compound	symmetry	system	lab value	theory	remark	magnetization M [μ_B/atom]
MnCaCl₆	C2, #5	2D form, 2-layer slab	-	r²SCAN	-	0.38
HfVO4	-	(001) film, about 10 Å thick ({110} on the underlying tetragonal axes)	-	mBEEF	-	0.17
IrCs₄S₂O₂	P1̄, #2	-	-	HSEsol	-	0.11
Ba2CrO3F	P4/nmm	-	-	HSE06	-	0.43
Ir4Ni	C2/m	-	-	SOGGA	-	0.02
Ho₂SbO₂	I4/mmm, #139	-	-	PBEsol+SOC	-	1.51
Cu₃Pd₃Cr	-	(0001)-oriented film, approximately 11 Å thick, indexed in the ordered unit cell, with Mn on the outermost Cr sites	-	HISS	-	0.68
CuPtCe₂Mg₄	Pm, #6	-	-	mBEEF	-	0.31
NiFe₂Mn	I4/mmm, #139	(100) facet, 6.9 Å thick film	-	r²SCAN	-	2.51
FeMnGe	Pmmn, #59	(010) facet, 5.7 Å thick film	-	PBEsol	-	1.74
Co₈Fe	I4/mmm, #139	(100) facet, 3.7 Å thick film	-	HSE06	doubtful: the run may have ended in a false, metastable or unconverged electronic or spin state	2.15
GaMn₂	Fmmm, #69	-	GaMn2 (D022, I4/mmm): saturation moment per atom = 0.47 μB	r²SCAN	-	2.42
PtGdSi	I4₁md, #109	(110) facet, 4.3 Å thick film	-	PBEsol	-	2.34
Cr2TeO6	P42/mnm	(001) surface, 18.3 Å film	-	r2SCAN+rVV10	-	0.56
Zn₃CoTi₄	P4/mmm, #123	(110) facet, 4.3 Å thick film	-	PBEsol+SOC	-	0.38
NiCs₂Br₅	I4mm, #107	(100) facet, 18.8 Å thick film	-	vdW-DF-C09	-	0.12
CuNiCoTi	P4mm, #99	(110) facet, 8.4 Å thick film	-	PBEsol	-	0.09
Ir12CoNi2	I4/m	-	-	PBEsol	-	0.13
CuCo₅Ni₅	Cm, #8	-	-	r²SCAN	-	1.13
Fe2Co2Al7	C2/m	(010) surface, 11.1 Å film	-	HSE03	-	0.64
CrHf₂B₆	P6/mmm, #191	(101̄0) facet, 13.8 Å thick film	-	PBEsol	-	0.11
KCoCl3	-	(10-10) film, about 12 Å thick (on the ordered crystal's own axes), with Rb for the outermost K	-	HSE06	-	0.60
MnCd₄S₄Se	I4̄, #82	(100) facet, 9.2 Å thick film	-	HISS	-	0.50
Mn3Pt	Pm-3m	-	-	HSE06	-	2.94
neptunium(III) bromide	P6₃/m, #176	-	-	HSE06	-	1.00
VHf₂S₆	R3̄, #148	2D form, 1L nanosheet	-	r2SCAN+D3(BJ)	-	0.11
FePd5Cu6	Immm	(001) surface, 5.7 Å film	-	WC	-	0.33
Al₃Cu₆EuBa₂	C2/m, #12	-	-	HSE06	-	0.64
Ba2UMnO6	Fm-3m	-	-	HSE06	-	0.50
MnRhSe₄	P2/m, #10	-	-	LDA	-	0.46
Ni₇Co₂	-	(112̄0)-oriented film, ~8 Å thick ({211} of the parent cubic lattice)	-	HSE06	-	1.07
SnTiZr	I4/mmm, #139	(001) facet, 7.8 Å thick film	-	LDA	-	0.05